DFT results

[HSE06] ordered Mg0.25Hg0.75Se (Pc): calculated smallest valence-to-conduction band gap at the same k-point = 0.623 eV
[SevenNet-l3i5 (machine-learned potential)] LaZnGe (P63/mmc): Voigt–Reuss–Hill shear modulus = 28.80 GPa, VRH-averaged elastic modulus E = 75.75 GPa, C11 = 122.1 GPa, C12 = 51.56 GPa, C13 = 50.46 GPa, C33 = 79.62 GPa
[HSE06+D3(BJ)] In2CF2 (R-3m): calculated Eg = 0.00 eV
[HSE06] BaSrCl4 (P4/mmm), +2.4% biaxial strain in the (110) plane, other dimensions held: calculated Eg = 6.24 eV
[PET-OMat-S (machine-learned potential)] V8Zn (I4/mmm): ΔEf = 0.01 eV/atom
[LDA] InSb3STe5 (Cm) (remark: doubtful: it includes the strain energy of another functional's geometry): ΔEf = -0.16 eV/atom
[r2SCAN+D4+SOC] C13H10N4Te5 (C2), biaxially strained by +1.5% in the (010) plane, cell otherwise fixed: hole effective mass (harmonic mean over directions) = 1.332 m_e
[PBEsol] Ce2Ru2Al2C (C2/m): magnetic moment = 0.13 μB per atom
[r2SCAN] CuInTe2 (copper indium ditelluride) (R3m): calculated Eg = 0.00 eV; vs lab value: CuInTe2 (chalcopyrite, I-42d): band gap = 0.95 eV (298 K)
[AM05] Ag2CuSiO4 (I-4): near-Fermi-level density of states (DOS, window half-width ≈ 0.2 eV) = 0.855 states/eV per atom, spin polarisation of the electronic states near the Fermi level = -45.79 %, largest local magnetic moment (spin contribution) = 0.351 μB
[PBEsol] NbCu3 (Pm-3m), in the NbRu3 lattice: average vF = 2.035 10⁵ m/s, spin polarisation of the electronic states near the Fermi level = -5.78 %
[HSE06] ordered Cs1.5Rb0.5Se (P-4m2): electron effective mass m* = 0.34 m_e
[PET-MAD-S 1.6 (machine-learned potential)] La3CuZrS7 (P63) (remark: doubtful): V/N = 24.0 A^3/atom
[HSE06] BeCd4S5 (I-4), biaxially strained by +2.25% in the (001) plane, cell otherwise fixed: electron effective mass m* = 0.19 m_e
[HSE06] Tl2SiS3 (C2/m), in the Cs2SiS3 lattice: calculated Eg = 3.32 eV; vs lab value: unstrained Tl2SiS3 (P-1): band gap = 2.6 eV
[HSE06] In4AlP3Sb2 (Imm2), at 8 GPa: calculated Eg = 1.13 eV
[HSE06] SnGeSi7C3 (Cm): near-Fermi-level density of states (DOS, window half-width ≈ 0.4 eV) = 0.127 states/eV per atom
[r2SCAN] RaMoF6 (R-3m), (11-20)-plane biaxial strain: +2%: largest local magnetic moment (spin contribution) = 1.707 μB, average of the two in-plane principal stresses (tension taken as positive) = 1.512 GPa
[r2SCAN] RbKCo4Te4 (C2/m), FM: magnetic moment = 0.74 μB per atom
[PBEsol] Al2WO6 (P-31m): hole effective mass (harmonic mean over directions) = 0.804 m_e, Voigt–Reuss–Hill shear modulus = 172.4 GPa, VRH-averaged elastic modulus E = 422.8 GPa, C11 = 460.3 GPa, C12 = 144.4 GPa
[MACE-MPA-0 (machine-learned potential)] Mg5Y (P6/mmm): ΔEf = 0.02 eV/atom
[PBEsol+DMFT] BaTaCoO6 (P312), in the BaTaRhO6 lattice: long-time d-shell moment in the paramagnet (maximum over sites) = 1.960 μB, maximum short-time (τ = 0) d-shell moment = 2.325 μB
[r2SCAN+D3(BJ)] ZrS2I2 (P-1), (001)-plane biaxial strain: +1.5%: V/N = 31.6 A^3/atom
[SevenNet-0 (machine-learned potential)] Ca2MnRh3 (R-3m): ΔEf = -0.37 eV/atom